DFT results

TiB2 (titanium diboride) (P6/mmm), (10-11)-oriented surface, AlB2-type structure, 16.3 Å slab, relaxed in the 1×1 cell, cut between atomic planes 1.36 Å apart, with B outermost on both sides, for the Ti atom 0.29 Å below the outermost atom by r²SCAN → outward relaxation relative to the bulk-terminated position -0.03 Å, lateral displacement relative to the bulk-terminated position 0.03 Å, q_Bader 1.54 e, shortest Ti-B interatomic distance 2.276 Å
Re (rhenium) (P6_3/mmc), (10-10)-oriented surface, 16.7 Å slab model cleaved across an interlayer gap of 1.59 Å, relaxed with (1×1) periodicity, Re atom nearest the vacuum by r²SCAN (remark: in r2SCAN the structure is unstable, or nearly so, even before it's strained) → outward relaxation relative to the bulk-terminated position -0.14 Å, lateral displacement relative to the bulk-terminated position 0.00 Å, q_Bader -0.11 e, nearest-neighbor Re-Re distance 2.643 Å
RuAl (Pm-3m), kink in the step along [1-11] on the (110) surface, unreconstructed, from the vicinal (10 7 -2) surface with kinks 12.0 Å apart and terraces 8.9 Å wide, the sort of kink that has 0.5 fewer Al atoms than the crystal and its terraces would have, for the Ru atom with 9 neighbours within 3.09 Å by GGA-PBEsol → displacement Δz from the ideal bulk site along the outward normal of the vicinal surface -0.14 Å, average bond length change relative to bulk -1.8 %, centre of the occupied d band (ε_d − E_F) -1.97 eV
Co (cobalt metal) (P6_3/mmc), ledge along [-12-10] on the (10-10)-oriented surface, 6-fold coordinated Co atom (cutoff 2.92 Å) on the unreconstructed (20-21) vicinal surface, monolayer-high steps, 7.9 Å wide terraces with closely spaced top two planes, edge termination second lowest in PBEsol energy, with 6-fold coordinated Co as its least coordinated atom by GGA-PBEsol → displacement Δz from the ideal bulk site along the outward normal of the vicinal surface -0.23 Å, average bond length change relative to bulk -3.1 %, centre of the occupied d band (ε_d − E_F) -1.98 eV, on-site magnetic moment m 1.84 Bohr magnetons
CoAl (cobalt monoaluminide) (Pm-3m), (110)-oriented surface, outermost Al atom of a relaxed 1×1 slab, Co–Al-terminated on both sides, thickness 16.0 Å, interlayer spacing 1.99 Å at the cleavage plane by r²SCAN → outward relaxation relative to the bulk-terminated position 0.10 Å, lateral displacement relative to the bulk-terminated position 0.00 Å, q_Bader 1.54 e, shortest Al-Co interatomic distance 2.449 Å
W (wolfram) (Im-3m), kink in a ledge lying along [1-11] on the (110) surface plane, 11-fold coordinated W site (neighbors within 3.28 Å) on vicinal (15 10 -3) with 8.8 Å wide terraces and a kink–kink distance of 10.0 Å, no reconstruction by GGA-PBEsol → displacement Δz from the ideal bulk site along the outward normal of the vicinal surface 0.00 Å, average bond length change relative to bulk -0.5 %, centre of the occupied d band (ε_d − E_F) -2.42 eV